First-principles data

PBE0-D3(BJ)//ωB97X-D3(BJ) gives the gas-phase protolysis MoBr4 + HI → MoBr3I + HBr (remark: the same calculation in ωB97M-V missed its lab check on transition metals' reaction enthalpies) a reaction enthalpy at 298 K of -2.4 kJ/mol.
PBE0-D3(BJ) gives the gas-phase reaction P(OEt)3 → PH(OEt)2 + MeCHO (remark: not checked against measurements) a reaction enthalpy at 298 K of 136.5 kJ/mol and a reaction entropy at 298 K and 1 bar of 181 J/(mol K).
RPBE//PBE0-D3(BJ) gives the gas-phase reaction MoOCl2 → MoOCl + Cl a reaction enthalpy at 298 K of 414.9 kJ/mol.
r2SCAN+rVV10//PBE0-D3(BJ) predicts that the gas-phase reaction SiI2(CH3)2 → SiI2CH2 + CH4 (remark: not checked against measurements) has a reaction enthalpy at 298 K of 235.3 kJ/mol.
ωB97M-V//PBE0-D3(BJ) gives the gas-phase reaction Al(MeCp)Cl2 → AlHCl2 + cyclo[C(CH2)CHCHCHCH] (remark: not checked against measurements) a reaction enthalpy at 298 K of 210.9 kJ/mol.
r2SCAN+rVV10//PBE0-D3(BJ) gives the gas-phase reaction AlBrCl2 → AlBrCl + Cl (remark: not checked against measurements) a reaction enthalpy at 298 K of 470.6 kJ/mol.
ωB97M-V//ωB97X-D3(BJ) gives the gas-phase ligand exchange Al(CH3CH(CH3)O)(CH3)2 + SiH2Cl2 → Al(CH3)2Cl + SiH2ClOCH(CH3)2 (remark: not checked against measurements) a reaction enthalpy at 298 K of -44.7 kJ/mol, a Gibbs energy of reaction at 100 °C and 1 bar of -43.6 kJ/mol, a Gibbs energy of reaction at 200 °C and 1 bar of -43.4 kJ/mol, a Gibbs energy of reaction at 300 °C and 1 bar of -43.3 kJ/mol and a Gibbs energy of reaction at 400 °C and 1 bar of -43.1 kJ/mol.
r2SCAN-D4//PBE0-D3(BJ) predicts that the gas-phase reaction Co(acac)(C2H4)2 + NH3 → Co(NH2)(C2H4)2 + Hacac (acac: acetylacetonato) (remark: not checked against measurements; a ground state's spin is unsure) has a reaction enthalpy at 298 K of 115.6 kJ/mol.
CCSD(T)//ωB97X-D3(BJ) gives the gas-phase addition MoOCl4 + H2O → Mo(OH)2Cl4 (remark: not checked against measurements) a reaction enthalpy at 298 K of 75.4 kJ/mol.
PBE0-D3(BJ) predicts that the gas-phase reaction Hf(OMe)4 + H2S → Hf(OMe)3(SH) + MeOH (remark: not checked against measurements) has a reaction enthalpy at 298 K of 27.2 kJ/mol and a reaction entropy at 298 K and 1 bar of 26 J/(mol K).
PW6B95-D3(BJ)//ωB97X-D3(BJ) gives the gas-phase oxidative addition MoCl4 + NH3 → MoH(NH2)Cl4 (remark: the same calculation in ωB97M-V missed its lab check on transition metals' reaction enthalpies; a species has a lower, rearranged form) a reaction enthalpy at 298 K of 110.1 kJ/mol.
r2SCAN-D4//ωB97X-D3(BJ) gives the formation of PtH(NH2)Cl2(CO)2 from PtCl2(CO)2 and NH3 by gas-phase oxidative addition (remark: the same calculation in ωB97M-V missed its lab check on transition metals' reaction enthalpies) a reaction enthalpy at 298 K of 163.9 kJ/mol.
CCSD(T)//ωB97X-D3(BJ) gives the gas-phase conversion of Pt(CH<sub>2</sub>CHCH<sub>2</sub>)<sub>2</sub> to Pt(CH<sub>2</sub>CHCH<sub>2</sub>)(NH<sub>2</sub>NH) via protonolysis by N<sub>2</sub>H<sub>4</sub> with release of CH<sub>3</sub>CHCH<sub>2</sub> (remark: the same calculation in ωB97M-V missed its lab check on transition metals' reaction enthalpies) a reaction enthalpy at 298 K of 35.0 kJ/mol.
r2SCAN-D4//ωB97X-D3(BJ) predicts that the oxidative addition IrCl(CO)<sub>3</sub>(g) + SiH<sub>4</sub>(g) → IrH(SiH<sub>3</sub>)Cl(CO)<sub>3</sub>(g) (remark: the same calculation in ωB97M-V missed its lab check on transition metals' reaction enthalpies) has a reaction enthalpy at 298 K of -50.4 kJ/mol.
ωB97M-V//ωB97X-D3(BJ) gives the gas-phase protolysis MoO2Cl2 + N2H4 → MoO2(NH2NH)Cl + HCl (remark: this method missed its lab check on transition metals' reaction enthalpies) a reaction enthalpy at 298 K of 11.4 kJ/mol, a Gibbs energy of reaction at 100 °C and 1 bar of 17.4 kJ/mol, a Gibbs energy of reaction at 200 °C and 1 bar of 18.7 kJ/mol, a Gibbs energy of reaction at 300 °C and 1 bar of 19.9 kJ/mol and a Gibbs energy of reaction at 400 °C and 1 bar of 20.9 kJ/mol.
ωB97M-V//ωB97X-D3(BJ) gives the gas-phase addition Ta((CH3)3CN)(N(CH3)2)3 + H2 → TaH((CH3)3CNH)(N(CH3)2)3 (remark: not checked against measurements) a reaction enthalpy at 298 K of 10.4 kJ/mol, a Gibbs energy of reaction at 100 °C and 1 bar of 54.9 kJ/mol, a Gibbs energy of reaction at 200 °C and 1 bar of 67.0 kJ/mol, a Gibbs energy of reaction at 300 °C and 1 bar of 79.2 kJ/mol and a Gibbs energy of reaction at 400 °C and 1 bar of 91.5 kJ/mol.
r2SCAN-D4//ωB97X-D3(BJ) predicts that the gas-phase ligand exchange Rh(acac)(cod) + Zn(C2H5)2 → Rh(C2H5)(cod) + Zn(C2H5)(acac) (acac: acetylacetonate, cod: 1,5-cyclooctadiene) (remark: not checked against measurements) has a reaction enthalpy at 298 K of 25.6 kJ/mol.
r2SCAN-D4//PBE0-D3(BJ) predicts that the gas-phase reaction ZnMe(nPr) → ZnHMe + propene (remark: not checked against measurements) has a reaction enthalpy at 298 K of 95.3 kJ/mol.
RPBE//PBE0-D3(BJ) predicts that the gas-phase reaction AlH2(CH3) → AlH(CH2) + H2 (remark: not checked against measurements) has a reaction enthalpy at 298 K of 247.0 kJ/mol.
ωB97M(2)//PBE0-D3(BJ) gives the gas-phase reaction Pt(Me-amd)2 + H2O → Pt(OH)(Me-amd) + HMe-amd (Me-amd: N,N'-dimethylacetamidinato) (remark: not checked against measurements) a reaction enthalpy at 298 K of 154.0 kJ/mol.
PBE0-D3(BJ) gives the gas-phase reaction Si(CH3)3(OH) → Si(CH3)2(OH) + CH3 (remark: not checked against measurements) a reaction enthalpy at 298 K of 376.0 kJ/mol and a reaction entropy at 298 K and 1 bar of 167 J/(mol K).
PBE0-D3(BJ) predicts that the gas-phase reaction AlMe2(nPr) → AlHMe2 + propene (remark: not checked against measurements) has a reaction enthalpy at 298 K of 122.1 kJ/mol and a reaction entropy at 298 K and 1 bar of 156 J/(mol K).
CCSD(T)//PBE0-D3(BJ) predicts that the gas-phase reaction WOI2 → WI2 + O (remark: not checked against measurements) has a reaction enthalpy at 298 K of 737.7 kJ/mol.
CCSD(T)//ωB97X-D3(BJ) gives the oxidative addition IrH(CO)<sub>3</sub>(g) + H<sub>2</sub>O(g) → IrH<sub>2</sub>(OH)(CO)<sub>3</sub>(g) (remark: the same calculation in ωB97M-V missed its lab check on transition metals' reaction enthalpies) a reaction enthalpy at 298 K of 8.3 kJ/mol.
PBE0-D3(BJ)//ωB97X-D3(BJ) predicts that the ligand-exchange reaction CpNi(allyl) + SiH<sub>2</sub>Cl<sub>2</sub> → CpNiH + SiHCl<sub>2</sub>CH<sub>2</sub>CHCH<sub>2</sub> in the gas phase (remark: not checked against measurements) has a reaction enthalpy at 298 K of 75.0 kJ/mol.
ωB97M-V//ωB97X-D3(BJ) gives the gas-phase addition Nb((CH3)3CN)(N(CH3)2)3 + HCl → Nb((CH3)3CNH)(N(CH3)2)3Cl (remark: not checked against measurements) a reaction enthalpy at 298 K of -123.3 kJ/mol, a Gibbs energy of reaction at 100 °C and 1 bar of -67.0 kJ/mol, a Gibbs energy of reaction at 200 °C and 1 bar of -52.2 kJ/mol, a Gibbs energy of reaction at 300 °C and 1 bar of -37.5 kJ/mol and a Gibbs energy of reaction at 400 °C and 1 bar of -22.9 kJ/mol.
PBE0-D3(BJ) gives the gas-phase reaction Sn(OMe)4 + NH3 → Sn(NH2)(OMe)3 + MeOH (remark: not checked against measurements) a reaction enthalpy at 298 K of 12.1 kJ/mol and a reaction entropy at 298 K and 1 bar of 25 J/(mol K).
CCSD(T)//PBE0-D3(BJ) gives the gas-phase reaction CH3CH(CH3)NC(CH3)NC(CH3)CH3 → CH3CH(CH3)NCCH2 + CH3C(CH3)NH (remark: not checked against measurements) a reaction enthalpy at 298 K of 131.5 kJ/mol.
CCSD(T)//ωB97X-D3(BJ) gives the metathesis reaction WOF<sub>4</sub> + AlH<sub>3</sub> → WH(O)F<sub>3</sub> + AlH<sub>2</sub>F in the gas phase (remark: not checked against measurements) a reaction enthalpy at 298 K of -59.8 kJ/mol.
ωB97M-V//PBE0-D3(BJ) predicts that the gas-phase reaction Ti(NHtBu)4 → Ti(NH2)(NHtBu)3 + Me2C=CH2 (remark: not checked against measurements) has a reaction enthalpy at 298 K of 67.5 kJ/mol, a Gibbs energy of reaction at 298 K and 1 bar of 6 kJ/mol, a Gibbs energy of reaction at 500 K and 1 bar of -39 kJ/mol and a Gibbs energy of reaction at 700 K and 1 bar of -85 kJ/mol.
ωB97M(2)//PBE0-D3(BJ) predicts that the gas-phase reaction Sb(OEt)3 → Sb(OH)(OEt)2 + C2H4 (remark: not checked against measurements) has a reaction enthalpy at 298 K of 56.1 kJ/mol.
ωB97M-V//PBE0-D3(BJ) gives the gas-phase reaction Al(N(CH3)2)2I → Al(N(CH3)2)(CH3N)I + CH3 (remark: not checked against measurements) a reaction enthalpy at 298 K of 362.8 kJ/mol.